Computed values

Within r2SCAN, an O vacancy plus N close to the interface between monoclinic-phase HfO2(001) and amorphous SiO2 (0.5 Å into the monoclinic HfO2 from interface 2) (remark: one site in one model; involves a charge at which the stack's own anions bond to each other; the same calculation in HSE06 missed its lab check) is found to have a transition level above valence band of monoclinic HfO2 (+2/+1) of 0.30 eV, a transition level above valence band of monoclinic HfO2 (+2/0) of 0.20 eV and a transition level above valence band of monoclinic HfO2 (+1/0) of 0.10 eV.